Computed values

HSE06 gives Hf2RuGe2 in P4/mbm a calculated band gap of 0.0 eV.

r2SCAN gives BaGaCuS3 in Cmcm a formation energy of -1.1 eV per atom.

r2SCAN predicts that PbAg2GeO4 in I222 (at a pressure of 4 GPa) has a volume of 14 Å³ per atom.

LAK gives HfZr4Zn in P4/mmm a density of states within about 0.2 eV of the Fermi level of 1.159 states/eV per atom.

vdW-DF-cx predicts that Cs3InF6 in I4/mmm has a calculated smallest direct gap of 5.298 eV.

MACE-MPA-0 (machine-learned potential) predicts that BaPdP in P6_3/mmc has a bulk modulus of 67 GPa.

r2SCAN predicts that ordered Ba1.5Ca0.5LaN2 in Pm has a shortest distance from La to its first shell of neighbours of 2.619 Å and a longest distance from La to its first shell of neighbours of 2.763 Å.

PBEsol predicts that CuAg7 in Fm-3m has a lowest optical phonon at the zone centre (negative if imaginary) of 59.66 cm⁻¹.

HSE06 gives SrPbF6 in R-3 a calculated band gap of 6.1 eV.

PBEsol predicts that In2Sc3GaN6 in Pm has a formation energy of -1.0 eV per atom.

LDA gives W8Pt in I4/mmm (remark: doubtful: it includes the strain energy of another functional's geometry) a formation energy of 0.1 eV per atom.

r2SCAN gives SrV2MoO8 in C2/m (biaxially strained by -0.75% in the (010) plane) a magnetic moment of 0.2 μB per atom.

SevenNet-l3i5 (machine-learned potential) predicts that CaBi2HfO6 in P-6m2 has a lowest optical phonon at the zone centre (negative if imaginary) of -154.9 cm⁻¹.

r2SCAN predicts that Sc6MnZnN2 in R32 has a lattice constant a of 6.237 Å, a lattice constant c of 15.35 Å, a density of 4.027 g/cm³ and a mean distance to the nearest neighbour of 2.352 Å.

PBEsol gives Nb3Ru2Mo3 in Immm a density of states within about 0.2 eV of the Fermi level of 1.004 states/eV per atom, a shear modulus (Hill average) of 67.03 GPa, a Young's modulus (Hill average) of 184.4 GPa, a Poisson's ratio (Hill average) of 0.376, a longitudinal speed of sound in a polycrystal of 5.749 km/s and a transverse speed of sound in a polycrystal of 2.564 km/s.

SG4 gives Heusler TiFe2Sn a density of states within about 0.2 eV of the Fermi level of 0.251 states/eV per atom, a mean Fermi velocity of 1.498 10⁵ m/s, a shear modulus (Hill average) of 119.3 GPa, a Young's modulus (Hill average) of 300.1 GPa, an elastic constant C11 of 362.1 GPa and an elastic constant C12 of 127.8 GPa.